Simulation summary

gas-phase reaction FeCp2 + H2O → FeCp(OH) + CpH; transition-state theory on ωB97M(2)//PBE0-D3(BJ) (remark: not checked against measurements; the saddle lies below the separated products; far from the other functionals; the products need a change of spin; the barrier from the reactants' complex may be much higher); lg(k′/s⁻¹) at 200 °C and 100 Pa coreactant partial pressure, pseudo-first-order -30.8; lg(k′/s⁻¹) at 300 °C and 100 Pa coreactant partial pressure, pseudo-first-order -24.7; lg(k′/s⁻¹) at 400 °C and 100 Pa coreactant partial pressure, pseudo-first-order -20.3
gas-phase reaction TaBr5 + SiH4 → TaHBr4 + SiH3Br; transition-state theory on r2SCAN-D4//PBE0-D3(BJ) (remark: not checked against measurements); lg(k′/s⁻¹) at 200 °C and 100 Pa coreactant partial pressure, pseudo-first-order -5.1; lg(k′/s⁻¹) at 300 °C and 100 Pa coreactant partial pressure, pseudo-first-order -3.7; lg(k′/s⁻¹) at 400 °C and 100 Pa coreactant partial pressure, pseudo-first-order -2.7